| crystal | space group | case | method | remark | result |
|---|---|---|---|---|---|
| gas-phase reaction C6H5NH2 + SiF(OSiH3)3 → HF + Si(OSiH3)3(NHC6H5) | - | second reactant: a molecular model of a fluoride; surface modeled: silica | ωB97M-V//ωB97X-D3(BJ) | - | Eckart tunneling factor at the highest transition state (100 °C) 1; Eckart tunneling factor at the highest transition state (200 °C) 1; Eckart tunneling factor at the highest transition state (300 °C) 1; Eckart tunneling factor at the highest transition state (400 °C) 1 |
| amorphous SiO₂ slab bearing 4.1 OH per square nanometer of surface | - | band of the bend of OH bonded to Si (mixed with the Si-O stretch of OH bonded to Si; the 2nd highest in wavenumber of 4 such; one mode per cell) at the reacting site after the step O-H* + O-MoCl4* → (O)2MoCl3* + HCl (earlier: MoCl5 binds at O-H and loses Cl as HCl), simulation cell of 1.5 nm² | r2SCAN+rVV10 | not checked against measurements; one small patch, and a learned potential made the glass; the product may have lower forms | infrared intensity (per cell, field normal to the surface) 41 km/mol |
| added Cu atom in a-Al₂SiO₅ | - | charge +2 e, most stable site in each amorphous cell, cell-averaged | r2SCAN | a learned potential made the glass | Bader charge of Cu 1.25 e; net spin moment 1 μB |
| SiHOH adsorbed on Si-terminated Mo5Si3(110) | - | - | RPBE//rev-vdW-DF2 | the same calculation in rev-vdW-DF2 missed its lab check | formation energy (against H2O(g), SiH4(g) and H2(g)) -1.01 eV |
| interstitial H in amorphous In-Ga-Zn oxide (In:Ga:Zn = 1:1:2) | - | 162-atom sample no. 1, Fermi level at the conduction band minimum, against ½H2 | HSE06 (relaxed in HSE06) | a learned potential made the glass; not checked against measurements | formation energy at the most stable site (charge +1) -0.82 eV; formation energy at the most stable site (charge -1, counting only the hydride at -1) 0.58 eV |
| first transition state in the aqueous oxidation of the In-P bond of In(OH)2(H2O)-PH2 (a cluster model of InP) by HO2⁻ | - | 3 further explicit waters, etchant at 1 mol/L, multistep oxidation; at this point: P-O forms, O-O breaks and 2 H transfers | B3LYP-D4/C-PCM | - | In-P distance (bond to the leaving group) 2.540 Å; magnitude of the imaginary frequency 521 cm-1 |
| a Ga dangling bond (backed by three N) near the interface of Si3N4 on the polar faces of Al0.25Ga0.75N | - | 0.6 Å into the Al0.25Ga0.75N from interface 1, the metal face, (0001), of Al0.25Ga0.75N against Si3N4 | HISS | one site in one model; the defect moves or rebonds away from this site; the same calculation in HSE06 failed its lab check on Si and SiC | transition level above valence band of Al0.25Ga0.75N (+1/-1) 3.15 eV |
| TaSi₂ | P6₂22, No. 180 | stacking fault with (0001) as the fault plane, rigid-body shift (1/6)[2-1-10] | LDA on r2SCAN geometries | the same calculation in r2SCAN missed its lab check | fault energy 364 mJ/m² |
| gas-phase reaction Ni(dmamp)2 + NH3 → Ni(NH2)(dmamp) + Hdmamp | - | dmamp: 1-dimethylamino-2-methyl-2-propoxo | transition-state theory on ωB97M(2)//PBE0-D3(BJ) | not checked against measurements; the saddle lies below the separated products; far from the other functionals; a ground state's spin is unsure; the products need a change of spin; the barrier from the reactants' complex may be much higher | log10 of the rate per molecule in s⁻¹ under 100 Pa of the co-reactant (200 °C) -10.9; log10 of the rate per molecule in s⁻¹ under 100 Pa of the co-reactant (300 °C) -8.6; log10 of the rate per molecule in s⁻¹ under 100 Pa of the co-reactant (400 °C) -6.9 |
| Lu-substituted wurtzite GaN (16.7% cation-site substitution) | - | film orientation (0001), -2% biaxial strain, Ga₄₀Lu₈N₄₈ simulation cell, one quasi-random structure | LDA | not checked against measurements | static permittivity perpendicular to c (at fixed strain) 9.91; static permittivity along c (at fixed strain) 11.30 |
| adsorption system of CF₂ on hydroxylated Y₂O₃(111) (bixbyite), 3.1 bridging OH nm^-2 | - | molecularly adsorbed at 0.52 per nm² | r2SCAN+rVV10 | at best metastable, as a reacted form is lower in r2SCAN+rVV10 | shortest bond from adsorbate F to surface Y 2.40 Å; shortest bond from adsorbate C to surface Y 2.46 Å; shortest bond from adsorbate C to surface O 1.34 Å; largest change in C-F bond length on adsorption 0.231 Å |
| amorphous indium-gallium oxide (1:5 In:Ga) | - | Ga atom (bonded to 4 O; 3.94 Å from the defect) at an O vacancy (charge 0; the missing O was bonded to 1 In and 2 Ga; nearest metals In at 1.5 Å, Ga at 1.8 Å, Ga at 2.5 Å, Ga at 3.4 Å and Ga at 3.7 Å) | HSE06 on r2SCAN geometries | such values missed their lab check; a learned potential made the glass | quadrupole coupling C_Q of ⁷¹Ga 14.6 MHz |
| sublimation 1/2 Zr2(acac)2(OiPr)6(s) → ZrC14H28O5(g) | - | crystalline molecular solid, P-1 symmetry, primitive-cell Z = 1 | rev-vdW-DF2 | this method missed its lab check on differences between like compounds; the volume may be wrong, to judge by measurements | change in zero-point energy on sublimation -4.9 kJ/mol |
| a-In₂O₃ | - | O atom (neighbours In at 2.13 Å (which has 5 O), In at 2.24 Å (5 O), In at 2.29 Å (5 O), In at 2.52 Å (6 O); 2.71 Å from the defect) at an O vacancy (charge +2; the missing O was bonded to 3 In; nearest metals In at 2.2 Å, In at 2.4 Å, In at 2.6 Å, In at 3.2 Å and In at 3.6 Å), 1 eV broadening applied, energy calibrant: measured ZnO peak | r2SCAN with half a core hole | not checked against measurements; a learned potential made the glass | peak cross-section of the O K-edge absorption (1st of 5 peaks) 1.17 Mb; peak cross-section of the O K-edge absorption (2nd of 5 peaks) 0.87 Mb; peak cross-section of the O K-edge absorption (3rd of 5 peaks) 0.90 Mb; peak cross-section of the O K-edge absorption (4th of 5 peaks) 0.45 Mb; peak cross-section of the O K-edge absorption (5th of 5 peaks) 0.41 Mb |
| clean Mo(110) vs. a-Si₃N₄, σ(NH₂) = 4.3 nm⁻², σ(NH) = 4.3 nm⁻² | - | initial uptake of bis(ethylbenzene)molybdenum after the inhibitor butanal (100 Pa; a full layer wherever it stays), partial pressure of the precursor: 10 Pa | transition-state theory on r2SCAN+rVV10 (no better than guessing on published processes) | this method missed its lab check on sticking probabilities; first steps on ideal surfaces, not a film's selectivity; one patch of a glass that a learned potential made; the slab has a lower form; this approach missed its lab check on selectivity; uptake on Mo(110) may be too high; uptake on Si3N4 is rough | log10 of the uptake rate on Mo(110) over that on Si3N4 (150 °C) -12.8; log10 of the uptake rate on Mo(110) over that on Si3N4 (250 °C) -10.2; log10 of the uptake rate on Mo(110) over that on Si3N4 (350 °C) -8.4 |
| O-O dimer formed by self-trapped holes (peroxide, defect charge +2) in a-InGaZnO₄ at a reduced mass density of 5.53 g/cm³ | - | on atoms within a few angstroms of one oxygen site at the valence band top, originally bonded to gallium at 1.84 Å and zinc at 1.87 and 1.91 Å | HSE06 | a learned potential made the glass; not checked against measurements, and a related check on crystals missed; a single hole may be bound too weakly; one site in one model | effective correlation energy U -0.44 eV |